When the etch step (*O)2(*SiCl)SiCl + HCl(g) → (*O)2SiCl2 + *SiHCl (HCl breaking the Si-Si dimer bond; O inserted in two of its back bonds) on Si(100)-(2×1):Cl with one Cl on each dimer atom (periodic surface cell, 1.18 nm² in area) is calculated with transition-state theory on r2SCAN+rVV10 (remark: this method missed its lab check on barriers), the log10 of the rate of passing over the activation barrier in s⁻¹ per available site, gas reactant at 1 Torr, 25 °C is -24.1, the log10 of the rate of passing over the activation barrier in s⁻¹ per available site, gas reactant at 1 Torr, 250 °C is -12.6, the log10 of the rate of passing over the activation barrier in s⁻¹ per available site, gas reactant at 1 Torr, 600 °C is -6.3 and the log10 of the rate constant (s⁻¹) from the adsorbed state at 25 °C is -17.4.
We ran transition-state theory with Eckart tunneling on ωB97M-V//ωB97X-D3(BJ) on the gas-phase reaction RuCp2 + SiH(OSiH3)3 → RuHCp + Si(OSiH3)3(cyclo[CHCHCHCHCH]) (second reactant: a molecular model of a hydride; surface modeled: silica) (remark: not checked against measurements; in ωB97M-V at 300 °C it's limited by the products' separation, so only an upper bound) and found that its log₁₀ of the rate coefficient in cm³ molecule⁻¹ s⁻¹ at 100 °C in the high-pressure limit is -53.2, its log₁₀ of the rate coefficient in cm³ molecule⁻¹ s⁻¹ at 200 °C in the high-pressure limit is -43.5, its log₁₀ of the rate coefficient in cm³ molecule⁻¹ s⁻¹ at 300 °C in the high-pressure limit is -37.1 and its log₁₀ of the rate coefficient in cm³ molecule⁻¹ s⁻¹ at 400 °C in the high-pressure limit is -32.7.
When the reaction Al(C2H5)2(Cp)* → Al(C2H5)(Cp)* + C2H5* on Al-terminated RuAl(100) is calculated with harmonic transition-state theory on r2SCAN+rVV10//rev-vdW-DF2 (remark: the same calculation in rev-vdW-DF2 missed its lab check on barriers), the base-10 logarithm of the forward reaction rate constant in s⁻¹ at 200 °C is 4.1, the base-10 logarithm of the forward reaction rate constant in s⁻¹ at 300 °C is 5.7, the base-10 logarithm of the forward reaction rate constant in s⁻¹ at 400 °C is 6.8, the base-10 logarithm of the per-site reverse rate constant in s⁻¹ at 300 °C and unit coverages is 6.4 and the log10 of the reactive sticking probability at 300 °C is 0.0.
We ran HSE06 on the Al–vacancy complex (Al_Hf–Vac_O) in m-hafnium oxide (charge +2, spin 1/2, on the O site with 3 Hf at a mean 2.08 Å, about C1 symmetry, nucleus: O with 1 Al at 1.85 Å and 2 Hf at 2.08 to 2.18 Å, 2.39 Å from the atom with the most spin) and found that its net p-electron spin within the atom's projector augmented-wave sphere is 0.100 electrons.
When an O atom (bonded to 1 In, 2 Ga and 1 Zn; to 2 Ga and 1 Zn without the defect; 3.97 Å from the defect) at interstitial H (charge -1; as a hydroxyl; nearest metals Ga at 2.3 Å, Zn at 2.5 Å, Zn at 2.6 Å, In at 3.0 Å and Zn at 3.1 Å) in a-InGaZnO4 cooled at a rate of 3 × 10¹² K/s is calculated with HSE06 on r2SCAN geometries (remark: such values missed their lab check; a learned potential made the glass; it may ionize in a larger cell; metals trap two of the electrons, and in HSE06 such forms are almost never as stable as charge +1), the C_Q (e²qQ/h) of ¹⁷O is -3.02 MHz.
When CHCHO* dissociation to CHCO* + H* at the (111) surface of copper is calculated with r2SCAN+rVV10//rev-vdW-DF2 (remark: not checked against measurements), the reaction energy E_rxn, non-interacting separate adsorbates is 0.22 eV.
When (CH3)3CN(ads) on tetragonal MoSi2(112), Si termination (slab area 1.65 × 10⁻¹⁴ cm² per cell) is calculated with rev-vdW-DF2, the Φ at 2.4 adsorbates per nm² is 3.35 eV, the Δq_Bader per adsorbate (mean, negative for electron gain) at 2.4 nm⁻² is -1.46 e, the Φ at 3.0 adsorbates per nm² is 3.10 eV, the Δq_Bader per adsorbate (mean, negative for electron gain) at 3.0 nm⁻² is -1.46 e, the Φ at 3.6 adsorbates per nm² is 2.84 eV and the Δq_Bader per adsorbate (mean, negative for electron gain) at 3.6 nm⁻² is -1.47 e.
We ran rev-vdW-DF2 on an ordered monolayer of the alkyne C6H10 (R-C≡CH → RCC* + ½ H2, R = butyl) on bare Mo(110) (remark: not checked against measurements; a small difference, which magnifies errors) and found that its differential reaction energy per molecule from 3.58 to 4.09 molecules/nm² (negative = favorable) is -2.7 eV and its differential reaction energy per molecule from 4.09 to 4.77 molecules/nm² (negative = favorable) is -3.5 eV.
When a W dopant on a Ga site (W_Ga) in β-gallium oxide in C2/m (Ga site with 6 O ligands, mean bond length 2.00 Å, net spin moment 1 μB when the charge is +2 and 2 μB when it is +1) is calculated with DD-r2SCAN (remark: the host also self-traps holes; such values missed their lab check), the vertical PL energy, valence band hole captured by the defect at q = +1 is 2.43 eV and the vertical photoionisation energy for hole release from charge state +2 is 4.59 eV.
When gaseous IrHCl3⁺ (singlet, cation of: trichlorohydridoiridium) is calculated with ωB97X-D3(BJ), the Ir–H distance is 1.519 Å, the Ir(center)–Cl(ligand) distance is 2.128 Å, the chlorine–iridium–chlorine angle is 120 deg and the angle between the Ir–Cl and Ir–H bonds is 93 deg.
When the surface reaction ScBr3_ads → ScBr2_ads + Br_ads on Al3Sc(111), Al/Sc termination is calculated with RPBE//rev-vdW-DF2 (remark: this method puts whole depositions too far uphill), the reaction energy E_rxn, non-interacting separate adsorbates is 0.65 eV.
We ran DD-RSH-CAM on a P dopant on a Mo site (P_Mo) in 2H-molybdenum disulfide in P63/mmc (remark: this charge state isn't settled) and found that its nearest-neighbor P-S distance (charge state 0) is 2.19 Å, its phosphorus displacement from the lattice site in the 0 charge state is 0.63 Å, its nearest-neighbor P-S distance (charge state -1) is 2.20 Å, its phosphorus displacement from the lattice site in the -1 charge state is 0.61 Å, its nearest-neighbor P-S distance (charge state -3) is 2.27 Å and its phosphorus displacement from the lattice site in the -3 charge state is 0.54 Å.
When the aqueous reaction HF + Si(NH2)3(CH2SiH3) → SiH3(CH3) + SiF(NH2)3 (undissociated molecules at 1 mol/L in pure water, no explicit solvent) is calculated with PBE0-D3(BJ)/SMD//B3LYP-D4 (remark: checked against only a few measurements; the continuum hydrates HF too weakly), the ΔG_rxn at 25 °C is -139.4 kJ/mol.
We ran ωB97X-D3(BJ) on gaseous ZnMe(NEt2)⁻ (doublet, anion of: (diethylamido)(methyl)zinc) (remark: the ion is at best metastable) and found that its q_Hirshfeld(Zn) is 0.03 e, its methyl ligand charge (Hirshfeld) is -0.42 e, its Hirshfeld fragment charge q(NEt2) is -0.61 e, its Hirshfeld spin on Zn is 0.69, its CH3 spin population (Hirshfeld) is 0.14 and its integrated Hirshfeld spin density on the diethylamido ligand is 0.17.
When the reaction In* + 3 HCl(g) + CH3CN(g) → In vacancy holding 3 H + InCl3(CH3CN)(g) at a top In atom (originally bonded to 5 O) on bare bixbyite In2O3(111) (1.78 nm² cell) is calculated with ωB97M-V//r2SCAN+rVV10 (remark: not checked against measurements; the last uptake includes an O atom's return to its site), the overall reaction energy, normalized per atom removed is -2.27 eV.
When the gas-phase reaction Si(OCH3)3(CH2CH2CH3) + Si(OH)(OSiH3)3 → Si(OCH3)2(CH2CH2CH3)(OSi(OSiH3)3) + CH3OH (second reactant: a molecular model of a lone silanol; surface modeled: silica) is calculated with transition-state theory with Eckart tunneling on PBE0-D3(BJ)//ωB97X-D3(BJ) (remark: not checked against measurements), the log₁₀ of the rate coefficient in cm³ molecule⁻¹ s⁻¹ at 100 °C in the high-pressure limit is -26.6, the log₁₀ of the rate coefficient in cm³ molecule⁻¹ s⁻¹ at 200 °C in the high-pressure limit is -24.9, the log₁₀ of the rate coefficient in cm³ molecule⁻¹ s⁻¹ at 300 °C in the high-pressure limit is -23.8 and the log₁₀ of the rate coefficient in cm³ molecule⁻¹ s⁻¹ at 400 °C in the high-pressure limit is -23.0.